Computed values

CsMgNbO4 in F-43m / DFT (r2SCAN) / enthalpy of formation -2.75 eV/atom
PtIn2(110) (Fm-3m)/InGaSb2(100) (P-4m2) [zincblende (110)] junction / r2SCAN+rVV10 (remark: this method failed a lab check: work of separation) / work of separation (WoS) 1.30 J/m2